Simulation summary

HSE06 predicts that oxygen vacancy near the HfO₂/Ge(001) interface (1.1 Å into the amorphous HfO2 from interface 2, the lower (001) face of Ge against HfO2, at a site bonded to 1 Ge + 1 Hf) (remark: one site in one model; one charge is only metastable; includes a wider rearrangement of the stack; a nearby site is lower; a lower state of another sort isn't counted; not converged with the cell's size; this method missed its lab check; includes rebonding) has a vertical transition level relative to the Ge valence band maximum, q = -1 → 0 of 0.67 eV, an ionic relaxation energy in charge state 0 after a vertical transition from charge state -1 of 1.23 eV and a mass-weighted displacement ΔQ between charge states 0 and -1 of 35.7 amu^½ Å.